Simulation summary

Formula & Space group & Case & Theory & Work function [eV] \\
\hline
Zr2CO & R3m & (0001) surface, ending in Zr over C & r2SCAN & 4.4 \\
YNiGa₂(010) & Cmcm & terminated by Y over 2 Ga & r2SCAN & 2.8 \\
MnCo₆Al₅(021) & Cmmm & terminated by a half-occupied layer of Al over Co, Al, Co, Al, Co and Mn & r2SCAN & 4.3 \\
BaPd₃Sn₂(112̄1) & P6mm & terminated by Pd₂Sn₂ over Ba & r2SCAN & 3.7 \\